r²SCAN predicts that ordered Cd₀.₅Zn₀.₅Sb(10-2) (P2₁/m) has a surface energy of 0.30 J/m². r²SCAN gives intermetallic HfCo₃(10-14) (R-3m) a surface energy of 2.48 J/m². r²SCAN predicts that the (210) surface of cubic LaAlO3 (Pm-3m) has a surface energy of 1.71 J/m². r²SCAN predicts that the (131) facet of scandium tungsten cobalt boride (ScW₂CoB₃) (Cmcm) has a surface energy of 2.98 J/m². r²SCAN gives the (0001) facet of beryllium aluminum carbide (Be₃Al₂C₃) (R-3m) a surface energy of 1.12 J/m². r²SCAN predicts that the (10-14) facet of magnesium nickel sulfide (MgNi₃S₄) (R-3m) has a surface energy of 0.72 J/m². r²SCAN+rVV10 predicts that SbC₂N₂F₅(010) (Cmcm) has a surface energy of 0.13 J/m². r²SCAN predicts that the (11-20) facet of silver indium sulfide (AgInS₂) (R-3m) has a surface energy of 0.40 J/m². r²SCAN predicts that the (0001) facet of strontium nickel oxide (SrNi₄O₈) (R-3m) has a surface energy of 0.83 J/m². GGA-PBEsol gives Zn₁₁Sn₃Ge₄Sb₂Te₁₀(101) (I-4m2) a surface energy of 0.46 J/m². r²SCAN predicts that the (001) facet of strontium calcium nickel oxide (SrCaNi₂O₄) (I4/mmm) has a surface energy of 1.08 J/m². r²SCAN gives the (110) surface of LiBC (I41md) a surface energy of 0.92 J/m².